Computed values

Within DFT (PBEsol), a substitutional tantalum impurity at the hafnium site (site 2 of 2) in Hf4GaSnN2 [#187] (1-in-16 replacement) is found to have a substitutional energy of 1.05 eV.
A substitutional magnesium impurity at the aluminum site in Ta3AlC2 MAX phase (with 12.5% magnesium) was studied in vdW-DF2, where its density of states within about 0.4 eV of the Fermi energy equals 0.248 states/eV per atom.
ordered Ge1.5Sn1.5Pb [#5] was studied in DFT (r2SCAN), where its mass density equals 6.446 g cm⁻³, its nearest-neighbor distance averaged over all atoms equals 2.638 Å, its lattice parameter a equals 8.946 Å, its lattice parameter b equals 12.68 Å, its unit cell dimension c equals 6.337 Å and its ∠(a, c) of the conventional cell equals 134.9 °.
Within hybrid DFT (HSE06), Ni substituting for Ru in WMoRu3Co3 [P-6m2] (1 in 9) is found to have a substitutional energy of 0.11 eV.